Calculated properties

RbCdBiI₆ in P312, under 6 GPa pressure by PBEsol (remark: without LO-TO splitting) -> highest Γ-point phonon frequency 159 cm-1
beta-BaHfP₂O₈ by HSE06 -> volume 15.2 Å3/atom